DFT results

Q: What does N12 give for PdPt2Y (No. 123)?
A: The D(E) averaged from about 0.2 eV below to about 0.2 eV above EF is 0.701 states/eV per atom and the average Fermi velocity is 3.863 10⁵ m/s.

Task: estimate the PET-OMat-S (machine-learned potential) result for Al3MnRh2 (No. 123).
Answer: mean atomic volume 13.3 Å³ per atom

Task: estimate the HISS result for SeTe3Zn4 (No. 115).
Answer: theoretical Eg^dir 2.460 eV

Q: What does HSE06 hybrid DFT give for Au4GaHg3Mg4 (No. 215)?
A: The formation enthalpy is -0.30 eV/atom.

Task: estimate the r2SCAN meta-GGA result for Pb2S3SeSn2 (No. 8).
Answer: maximum zone-centre vibrational frequency of the computational cell 218.6 cm⁻¹

Task: estimate the PET-OMat-S (machine-learned potential) result for AsB5N3P (No. 44) (at p = 4 GPa).
Answer: directionally averaged lattice thermal conductivity κL at room temperature 72.22 W m-1 K-1 and lattice thermal conductivity (κxx + κyy + κzz)/3 at room temperature with one isotope per element 75.78 W m-1 K-1

Q: What does r2SCAN meta-GGA give for Ge2S3SeSn2 (No. 8) (+2% (001) biaxial strain, out-of-plane dimension fixed) (remark: doubtful: it relaxed to a cell whose proportions differ from the given one's by over 8%; without LO-TO splitting)?
A: The maximum zone-center phonon frequency (no LO-TO splitting) is 251 cm⁻¹.

Q: What does SOGGA give for PbCd5S6 (R3)?
A: The formation enthalpy is -0.51 eV/atom.

Task: estimate the r²SCAN+D3(BJ) result for CdCl6Sr2 (No. 162) (at p = 1.5 GPa).
Answer: mean atomic volume 27.5 Å³ per atom

Task: estimate the PET-MAD-S 1.6 (machine-learned potential) result for Al2Ba2GeSiZn4 (No. 38).
Answer: mean atomic volume 21.6 Å³ per atom

Task: estimate the r2SCAN meta-GGA result for MgN4Sc2Si (No. 121) (at the lattice parameters of MgGa2SiN4).
Answer: softest optical mode frequency at q = 0 (negative if unstable) 249.9 cm⁻¹, mean clamped-ion dielectric constant 5.365, orientationally averaged refractive index in the long-wavelength limit 2.316 and extraordinary minus ordinary refractive index 0.049

Q: What does r2SCAN meta-GGA give for CoSiZn (No. 11) (remark: without LO-TO splitting)?
A: The maximum zone-center phonon frequency (no LO-TO splitting) is 459 cm⁻¹.

Q: What does DFT (PBEsol) give for CaCu4P2 (No. 166) (at the lattice parameters of CaCu4As2)?
A: The softest optical mode frequency at q = 0 (negative if unstable) is 41.91 cm⁻¹.

Q: What does HISS give for NiAs-type scandium monotelluride (No. 194) ((11-20)-plane biaxial strain: -1%)?
A: The D(E) averaged from about 0.2 eV below to about 0.2 eV above EF is 0.440 states/eV per atom, the E_strained − E_unstrained is 1.988 meV per atom and the mean in-plane normal stress in the tension-positive convention is -1.311 GPa.

Task: estimate the optPBE-vdW result for YInGaAlP4 (Pm).
Answer: mh* (harmonic average over directions) 0.860 m0

Q: What does PET-OMat-S (machine-learned potential) give for Mo2Pt3Ni (P-6m2) (remark: without LO-TO splitting)?
A: The maximum zone-center phonon frequency (no LO-TO splitting) is 228 cm⁻¹.

Q: What does r2SCAN meta-GGA give for I4In2Se (No. 139)?
A: The mean atomic volume is 41.5 Å³ per atom.

Task: estimate the BEEF-vdW result for As2Be2Sr (No. 139).
Answer: bulk modulus K 60 GPa

Task: estimate the r2SCAN meta-GGA result for Ba2Cl2HgO2 (No. 12) (remark: doubtful).
Answer: mh* (harmonic average over directions) 2.876 m0

Task: estimate the PBEsol+D3(BJ) result for CsRbTeZn (No. 216).
Answer: softest optical mode frequency at q = 0 (negative if unstable) 47.96 cm⁻¹, mean clamped-ion dielectric constant 7.302, orientationally averaged refractive index in the long-wavelength limit 2.702 and extraordinary minus ordinary refractive index 0.000

Q: What does OFR2 give for Cd2HgMgSe4 (No. 121) ((001)-plane biaxial strain: -2.4%)?
A: The theoretical band gap Eg is 0.84 eV.

Q: What does HSE06 hybrid DFT give for FeKO6Pb2 (No. 146) (remark: not the ground state; doubtful: it relaxed to a cell whose proportions differ from the given one's by over 8%)?
A: The formation enthalpy is -0.97 eV/atom.

Q: What does mBEEF give for Pb2SSe2Sn2Te (No. 6)?
A: The theoretical band gap Eg is 0.32 eV.

Task: estimate the DFT (PBEsol) result for CaScSb (P4/nmm) (remark: doubtful).
Answer: room-temperature resistivity 82.7 micro-ohm cm